Calculated properties

When Cd diffusion along the Σ5 (310)[001] symmetric tilt grain boundary in fcc Cu is calculated with GGA-PBEsol (remark: the same calculation in r2SCAN missed its lab check), the vacancy-mediated migration barrier of substitutional Cd on Cu sites along [1-30], as an Cd–vacancy pair is 1.54 eV and the E_m^[1-30] (Cd interstitial/interstitialcy) is 1.48 eV.